formula & symmetry & experiment & theory & result \\
\hline
defect chalcopyrite ZnAl$_{2}$Te$_{4}$ & - & - & r2SCAN+rVV10 shifted to the HSE06 gap & long-wavelength limit of the optical refractive index n$_{∞}$ 2.72; optical dielectric constant 7.37; n at 589 nm 2.97; zero-frequency electronic birefringence Δn(0) 0.003; Δn(589 nm) 0.014; direct absorption onset at α = 1 μm⁻¹ 2.63 eV \\
MnMo$_{2}$F$_{12}$ & P$\bar{1}$, #2 & - & r2SCAN+U+rVV10 shifted to the HSE06 gap & long-wavelength limit of the optical refractive index n$_{∞}$ 1.69; optical dielectric constant 2.86; n at 589 nm 1.76; zero-frequency electronic birefringence Δn(0) 0.083; Δn(589 nm) 0.151; direct absorption onset at α = 1 μm⁻¹ 2.35 eV \\
CaSiO$_{3}$ & P2$_{1}$/m, #11 & CaSiO3 (wollastonite, P-1): refractive index 1.632 (at 589 nm, single listed value), size of the birefringence 0.014 (at 589 nm, gamma minus alpha) & r2SCAN shifted to the HSE06 gap & long-wavelength limit of the optical refractive index n$_{∞}$ 1.63; optical dielectric constant 2.67; n at 589 nm 1.65; zero-frequency electronic birefringence Δn(0) 0.018; Δn(589 nm) 0.019; ν$_{d}$ 66 \\
LiCaVO4 & Cmcm & - & r2SCAN shifted to the HSE06 gap & long-wavelength limit of the optical refractive index n$_{∞}$ 1.88; optical dielectric constant 3.55; n at 589 nm 1.93; zero-frequency electronic birefringence Δn(0) 0.067; Δn(589 nm) 0.072; ν$_{d}$ 31 \\
C$_{3}$H$_{9}$Al$_{3}$NO$_{14}$P$_{3}$ & Cc, #9 & - & r2SCAN+rVV10 shifted to the HSE06 gap & long-wavelength limit of the optical refractive index n$_{∞}$ 1.54; optical dielectric constant 2.38; n at 589 nm 1.55; zero-frequency electronic birefringence Δn(0) 0.040; Δn(589 nm) 0.044; ν$_{d}$ 71 \\
K$_{4}$SrPu$_{3}$O$_{12}$ & Im$\bar{3}$m, #229 & - & r2SCAN shifted to the HSE06 gap & long-wavelength limit of the optical refractive index n$_{∞}$ 2.21; optical dielectric constant 4.89; n at 589 nm 2.69; direct absorption onset at α = 1 μm⁻¹ 2.28 eV; computed onset energy in excess of the band gap E$_{g}$ 0.21 eV; direct absorption onset at α = 10 μm⁻¹ 2.30 eV \\
CdCN$_{2}$ & R$\bar{3}$m, #166 & - & r2SCAN shifted to the HSE06 gap & long-wavelength limit of the optical refractive index n$_{∞}$ 2.02; optical dielectric constant 4.09; n at 589 nm 2.07; zero-frequency electronic birefringence Δn(0) 0.668; Δn(589 nm) 0.733; ν$_{d}$ 28 \\
TbYCr$_{2}$O$_{8}$ & F222, #22 & - & r2SCAN+U shifted to the HSE06 gap & long-wavelength limit of the optical refractive index n$_{∞}$ 2.15; optical dielectric constant 4.62; n at 589 nm 2.50; zero-frequency electronic birefringence Δn(0) 0.172; Δn(589 nm) 0.142; direct absorption onset at α = 1 μm⁻¹ 2.30 eV \\
Ac$_{2}$MnO$_{2}$Se$_{2}$ & P$\bar{4}$m2, #115 & - & r2SCAN shifted to the HSE06 gap & long-wavelength limit of the optical refractive index n$_{∞}$ 2.29; optical dielectric constant 5.25; n at 589 nm 2.40; zero-frequency electronic birefringence Δn(0) 0.076; Δn(589 nm) 0.109; ν$_{d}$ 14 \\
Sr$_{4}$SnI$_{4}$ & C2/m, #12 & - & r2SCAN+rVV10 shifted to the HSE06 gap & long-wavelength limit of the optical refractive index n$_{∞}$ 2.47; optical dielectric constant 6.12; n at 589 nm 2.83; zero-frequency electronic birefringence Δn(0) 0.187; Δn(589 nm) 0.520; direct absorption onset at α = 1 μm⁻¹ 0.82 eV \\
CaMg14TiO16 & P4/mmm & - & r2SCAN+U shifted to the HSE06 gap & long-wavelength limit of the optical refractive index n$_{∞}$ 1.77; optical dielectric constant 3.13; n at 589 nm 1.79; zero-frequency electronic birefringence Δn(0) 0.020; Δn(589 nm) 0.029; direct absorption onset at α = 1 μm⁻¹ 3.34 eV \\
NaTlNpBr$_{6}$ & P$\bar{3}$1c, #163 & - & r2SCAN+rVV10 shifted to the HSE06 gap & long-wavelength limit of the optical refractive index n$_{∞}$ 1.92; optical dielectric constant 3.70; n at 589 nm 2.03; zero-frequency electronic birefringence Δn(0) 0.001; Δn(589 nm) 0.007; direct absorption onset at α = 1 μm⁻¹ 2.45 eV \\
K$_{2}$MoI$_{4}$O$_{14}$ & C2/c, #15 & - & r2SCAN shifted to the HSE06 gap & long-wavelength limit of the optical refractive index n$_{∞}$ 1.98; optical dielectric constant 3.92; n at 589 nm 2.04; zero-frequency electronic birefringence Δn(0) 0.136; Δn(589 nm) 0.152; ν$_{d}$ 23 \\
InGeNbO$_{6}$ & P4$_{2}$nm, #102 & - & r2SCAN shifted to the HSE06 gap & long-wavelength limit of the optical refractive index n$_{∞}$ 2.12; optical dielectric constant 4.48; n at 589 nm 2.17; zero-frequency electronic birefringence Δn(0) 0.080; Δn(589 nm) 0.080; ν$_{d}$ 28 \\
Bi₃HfNbO₉ & P2₁, #4 & - & r2SCAN shifted to the HSE06 gap & long-wavelength limit of the optical refractive index n$_{∞}$ 2.29; optical dielectric constant 5.23; n at 589 nm 2.36; zero-frequency electronic birefringence Δn(0) 0.043; Δn(589 nm) 0.050; ν$_{d}$ 24 \\
C$_{22}$H$_{20}$B$_{2}$F$_{8}$N$_{4}$ & P$\bar{1}$, #2 & - & r2SCAN+rVV10 shifted to the HSE06 gap & long-wavelength limit of the optical refractive index n$_{∞}$ 1.76; optical dielectric constant 3.10; n at 589 nm 1.83; zero-frequency electronic birefringence Δn(0) 0.506; Δn(589 nm) 0.628; ν$_{d}$ 13 \\